DFT (PBEsol) gives Ni₆Ge₂Si [P6̄2m] a lowest optical phonon at the zone centre (negative if imaginary) of 115.5 cm⁻¹, a resistivity from phonons at 300 K (in the basal plane) of 19.04 μΩ cm, a resistivity from phonons at 300 K (along c) of 13.21 μΩ cm, an electron-phonon coupling constant λ of 0.230 and an electrons' mean free path at 300 K of 9.889 nm. HSE06 hybrid DFT predicts that sodium hafnium nitride (NaHf₂N₃) [P3̄m1] (+1% biaxial strain in the (0001) plane) has a lowest optical phonon at the zone centre (negative if imaginary) of 68.32 cm⁻¹. DFT (PBEsol) predicts that gray antimony (Sb) (+1% biaxial strain in the (11-20) plane) has a lowest optical phonon at the zone centre (negative if imaginary) of 91.26 cm⁻¹. PET-OMAD-S+D3(BJ) (machine-learned potential) predicts that wurtz-stannite Ag₂CdSiS₄ (+0.8% biaxial strain in the (010) plane) has a lowest optical phonon at the zone centre (negative if imaginary) of 34.35 cm⁻¹. EAM (force field) predicts that L12 ZrAl3 [Pm-3m] (at 3 GPa) has a lowest optical phonon at the zone centre (negative if imaginary) of 111.3 cm⁻¹. r2SCAN meta-GGA gives Ti2SiC [P4/mmm] (+1% uniaxial strain along [100]) a lowest optical phonon at the zone centre (negative if imaginary) of -92.62 cm⁻¹. DFT (PBEsol) predicts that Cs2SrSnTe4 [I-42m] has a lowest optical phonon at the zone centre (negative if imaginary) of 38.73 cm⁻¹. DFT (PBEsol) predicts that ordered Hf₀.₅Ti₁.₅SnC₃ [P3m1] has a lowest optical phonon at the zone centre (negative if imaginary) of 47.10 cm⁻¹. r2SCAN meta-GGA gives ordered Hg₀.₅Cd₀.₅S [Cm] a lowest optical phonon at the zone centre (negative if imaginary) of 22.05 cm⁻¹. PET-OMat-S (machine-learned potential) predicts that intermetallic Nb₃Ru₂Mo [Amm2] has a lowest optical phonon at the zone centre (negative if imaginary) of 117.7 cm⁻¹. r2SCAN+D3(BJ) predicts that RbHS [Cmcm] (-2% biaxial strain in the (001) plane) has a lowest optical phonon at the zone centre (negative if imaginary) of 52.30 cm⁻¹, a mean electronic relative permittivity of 2.805 and a long-wavelength refractive index (mean over directions) of 1.675. GAM predicts that ordered Ga₀.₇₅Al₀.₂₅As₀.₇₅Sb₀.₂₅ [R3m] (+1.2% shear strain between [0001] and [1-100]) has a lowest optical phonon at the zone centre (negative if imaginary) of 42.45 cm⁻¹.